At the r²SCAN-D4/SMD//B3LYP-D4 with no outer waters level, the reaction [Mg(H2O)6]²⁺(aq) + Cl⁻(aq) ⇌ [MgCl(H2O)5]⁺(aq) + H2O (remark: the same calculation in ωB97M-V/SMD missed its lab check; the method's mean absolute error on like measurements is 8.8 log units) shows a log K for binding at 25 °C of 4.9.

According to ωB97M-V/SMD//B3LYP-D4 with 12 explicit outer waters, the aqueous equilibrium [Pb(NH3)4(H2O)]²⁺ + NH3 ⇌ [Pb(NH3)5]²⁺ + H2O (remark: this method missed its lab check; the method's mean absolute error on like measurements is 1.8 log units) has a log K for binding at 25 °C of 1.2 and a standard Gibbs free energy of reaction at 25 °C of -7.0 kJ mol⁻¹.

At the r²SCAN-D4/SMD//B3LYP-D4 with 12 explicit outer waters level, the formation of [Co(C6H4O2)2]²⁻ from [Co(C6H4O2)(H2O)4] and C6H4O2²⁻ with release of 4 H2O in aqueous solution (ligand, in any protonation state: catecholate) (remark: the same calculation in ωB97M-V/SMD missed its lab check; the method's mean absolute error on like measurements is 1.9 log units) shows a log K for binding at 25 °C of 3.3.

According to r²SCAN-D4/SMD//B3LYP-D4 with 12 explicit outer waters, NH3 binding to [Bi(NH3)4(H2O)4]³⁺ in water (giving [Bi(NH3)5(H2O)3]³⁺ + H2O) (remark: the same calculation in ωB97M-V/SMD missed its lab check; the method's mean absolute error on like measurements is 1.9 log units) has a log K for binding at 25 °C of -0.4.

According to ωB97M-V/SMD//B3LYP-D4 with no outer waters, the formation of [Cu(C2F3O2)(H2O)5]⁺ from [Cu(H2O)6]²⁺ and C2F3O2⁻ with release of H2O in aqueous solution (ligand, in any protonation state: trifluoroacetate) (remark: this method missed its lab check; the method's mean absolute error on like measurements is 8.1 log units) has a log K for binding at 25 °C of 4.7 and a standard Gibbs free energy of reaction at 25 °C of -26.9 kJ mol⁻¹.

According to PBE0-D3(BJ)/SMD//B3LYP-D4 with no outer waters, the aqueous-phase ligand substitution step [Co(NH3)3(H2O)3]²⁺ + NH3 ⇄ [Co(NH3)4(H2O)2]²⁺ + H2O (remark: the same calculation in ωB97M-V/SMD missed its lab check; the method's mean absolute error on like measurements is 8.8 log units) has a log K for binding at 25 °C of 4.7.

According to LC-ωPBE-D3(BJ)/SMD//B3LYP-D4 with no outer waters, [Ga(H2O)6]^3+ + NO3^- <=> [Ga(NO3)(H2O)5]^2+ + H2O (aqueous) (ligand, in any protonation state: nitrate) (remark: the same calculation in ωB97M-V/SMD missed its lab check; the method's mean absolute error on like measurements is 8.8 log units) has a log K for binding at 25 °C of 2.2.

According to LC-ωPBE-D3(BJ)/SMD//B3LYP-D4 with no outer waters, [Al(H2O)6]^3+ + C7H5O2^- <=> [Al(C7H5O2)(H2O)5]^2+ + H2O (aqueous) (ligand, in any protonation state: benzoate) (remark: the same calculation in ωB97M-V/SMD missed its lab check; the method's mean absolute error on like measurements is 8.8 log units) has a log K for binding at 25 °C of 13.1.

According to DLPNO-CCSD(T)/CBS//B3LYP-D4 plus ωB97M-V/SMD solvation with no outer waters, the aqueous equilibrium [TaF6]⁻ + F⁻ ⇌ [TaF7]²⁻ (remark: the same calculation in ωB97M-V/SMD missed its lab check; the method's mean absolute error on like measurements is 9.5 log units) has a log K for binding at 25 °C of 8.2.

According to ωB97M-V/SMD//B3LYP-D4 with 12 explicit outer waters, the displacement of H2O from [TiCl5(H2O)]⁻ by Cl⁻ to form [TiCl6]²⁻ in water (remark: this method missed its lab check; the method's mean absolute error on like measurements is 1.8 log units) has a log K for binding at 25 °C of -4.9 and a standard Gibbs free energy of reaction at 25 °C of 27.9 kJ mol⁻¹.

According to LC-ωPBE-D3(BJ)/SMD//B3LYP-D4 with no outer waters, the binding of C4H4O5²⁻ to [Fe(H2O)6]³⁺ in water to give [Fe(C4H4O5)(H2O)4]⁺ and 2 H2O (ligand, in any protonation state: L-malate) (remark: the same calculation in ωB97M-V/SMD missed its lab check; the method's mean absolute error on like measurements is 8.8 log units) has a log K for binding at 25 °C of 29.2.

At the LC-ωPBE-D3(BJ)/SMD//B3LYP-D4 with no outer waters level, [Ru(H2O)6]^3+ + C6H5O^- <=> [Ru(C6H5O)(H2O)5]^2+ + H2O (aqueous) (ligand, in any protonation state: phenolate) (remark: the same calculation in ωB97M-V/SMD missed its lab check; the method's mean absolute error on like measurements is 8.8 log units) shows a log K for binding at 25 °C of 21.6.

According to r²SCAN-D4/SMD//B3LYP-D4 with no outer waters, C6H4NO2⁻ binding to [Cu(H2O)4]⁺ in water to give [Cu(C6H4NO2)(H2O)] with release of 3 H2O (ligand, in any protonation state: picolinate) (remark: the same calculation in ωB97M-V/SMD missed its lab check; the method's mean absolute error on like measurements is 8.8 log units; a structure keeps a stray imaginary mode) has a log K for binding at 25 °C of 13.9.

At the ωB97M-V/C-PCM//B3LYP-D4 with no outer waters level, the aqueous-phase ligand exchange [Mn(HO2)2(H2O)4] + HO2⁻ ⇌ [Mn(HO2)3(H2O)3]⁻ + H2O (ligand, in any protonation state: peroxide) (remark: the same calculation in ωB97M-V/SMD missed its lab check) shows a log K for binding at 25 °C of 8.7.

At the ωB97M-V/C-PCM//B3LYP-D4 with no outer waters level, the complex formation step Sn(H2O)5²⁺ + F⁻ ⇄ SnF(H2O)3⁺ + 2 H2O in aqueous medium (remark: the same calculation in ωB97M-V/SMD missed its lab check) shows a log K for binding at 25 °C of 25.3.

At the ωB97M-V/SMD//B3LYP-D4 with 12 explicit outer waters level, the aqueous equilibrium [NiCl(H2O)5]⁺ + Cl⁻ ⇌ [NiCl2(H2O)4] + H2O (remark: this method missed its lab check; the method's mean absolute error on like measurements is 1.8 log units) shows a log K for binding at 25 °C of -1.7 and a standard Gibbs free energy of reaction at 25 °C of 9.9 kJ mol⁻¹.